First-principles data

Crystal & Space group & Case & Method & Remark & Result \\
\hline
amorphous SiO$_{2}$ with 4.1 OH/nm² & - & reaction [C4H9O3P]H* + MoF6 → [C4H9O3P]MoF5* + HF at a full inhibitor layer of butylphosphonic acid (bound by BuPO3H2 + OH* → PC4H10O3* + H2O; 3.4 per nm²), in-plane cell area 1.45 nm², pressure of the gas 10 Pa & transition-state theory on HSE06-D3(BJ)//r2SCAN+rVV10 & not checked against measurements; from a constrained structure, not a true saddle; one patch of a glass that a learned potential made; the products lie above the transition state; the slab has a lower form; the top may be a constrained point on the way into the layer; with estimated vibrations & log10 of the net rate per site in s⁻¹, ignoring competing reactions (250 °C) -3.0; log10 of the net rate per site in s⁻¹, ignoring competing reactions (400 °C) -2.1; log10 of the net rate per site in s⁻¹, ignoring competing reactions (550 °C) -1.5 \\
GaInO$_{4}$Zn & P2/m & $\mathrm{Si_{Ga}}$-$\mathrm{Zn_{Ga}}$ associate, cation-ordered supercell, global-minimum configuration found per charge state & hybrid DFT (HSE06) & the supercell may bias an open shell's anisotropy; not checked against measurements & transition level above the valence band top at a hydrostatic volume change of -1.5% (+1/0) 0.282 eV; transition level above the valence band top at a hydrostatic volume change of +1.5% (+1/0) 0.382 eV; transition level above the valence band top at -2% biaxial strain in the (001) plane (+1/0) 0.392 eV; transition level above the valence band top at +2% biaxial strain in the (001) plane (+1/0) 0.251 eV; transition level above the valence band top at -1% strain under uniaxial stress along [100] (+1/0) 0.341 eV; transition level above the valence band top at +1% strain under uniaxial stress along [100] (+1/0) 0.323 eV \\
second transition state in the aqueous cleavage of the Si-O bond of Si(OH)3-OAl(OH)3⁻ (a cluster model of a silicate of Al) by water (helped by H3PO4) & - & 3 further explicit waters, etchant at 1 mol/L, associative path; at this point: H transfer & ωB97M-V/SMD//B3LYP-D4 & - & Si-O Wiberg bond order (bond to the leaving group) 0.41; intrinsic atomic orbital charge on the central Si 1.88 e; intrinsic atomic orbital charge on the leaving O -0.85 e \\
oxygen vacancy near the interface of (0001)-oriented GaN with Al$_{2}$O$_{3}$ & - & GaN(0001)/a-Al$_{2}$O$_{3}$, Ga face, interface 1, 3.6 Å into a-Al$_{2}$O$_{3}$, site coordinated by 3 Al & hybrid DFT (HSE06) & one site in one model; a metastable level; this method missed its lab check & transition level above valence band of GaN (+1/0) 2.59 eV; transition level below conduction band of GaN (+1/0) 0.62 eV; transition level above valence band of amorphous Al2O3 (+1/0) 3.39 eV; transition level below conduction band of amorphous Al2O3 (+1/0) 2.05 eV \\
monoclinic Ga$_{2}$O$_{3}$ & - & $\mathrm{Ag_{Ga}}$, at the Ga site with 6 O neighbors (average distance 2.00 Å), spin moment 2 μB in the 0 charge state and 1 μB in the -1 charge state & DFT (r2SCAN) & from an extrapolated curve; such barriers missed their lab check, and real ones can be far lower & classical capture barrier from the configuration-coordinate curves (electron capture at charge 0) 0.04 eV \\
decomposition of surface-bound AlHCl to surface-bound AlH and chlorine adatom on Ni(111) & - & - & harmonic transition-state theory on RPBE//rev-vdW-DF2 & - & log10 of the forward rate constant in s⁻¹ (200 °C) 10.7; log10 of the forward rate constant in s⁻¹ (300 °C) 11.0; log10 of the forward rate constant in s⁻¹ (400 °C) 11.2; log10 of the backward rate constant in s⁻¹ (300 °C, per site at unit coverages) 11.1 \\
otherwise hydrogen-terminated Si(001) 2x1 surface & - & reaction PH3(g) → PH2* + H* (dissociative adsorption) at the two atoms of one dimer (bare Ge and bare Ge), 2.36 nm² supercell & transition-state theory on ωB97M-V//r2SCAN+rVV10 & r2SCAN+rVV10 missed its lab check on barriers & log10 of the rate of crossing the barrier in s⁻¹ (from the gas at 1 Torr, per free site, 400 °C) 1.5; log10 of the rate of crossing the barrier in s⁻¹ (from the gas at 1 Torr, per free site, 600 °C) 1.7; log10 of the rate of crossing the barrier in s⁻¹ (from the gas at 1 Torr, per free site, 800 °C) 1.9; log10 of the rate of crossing the barrier in s⁻¹ (from the gas at 1 Torr, per free site, 1000 °C) 2.1; log10 of the rate constant of crossing the barrier in s⁻¹ (from the adsorbed state, 400 °C) 5.0; log10 of the rate constant of crossing the barrier in s⁻¹ (from the adsorbed state, 600 °C) 6.6 \\
isolated neutral N–Sc diatomic system & - & lowest-lying state found, central collision (b = 0), energy in the centre-of-mass frame & scalar-relativistic LDA & not checked against measurements; the basis may hold a barely bound electron too tightly & distance of closest approach (at 300 eV) 0.541 Å \\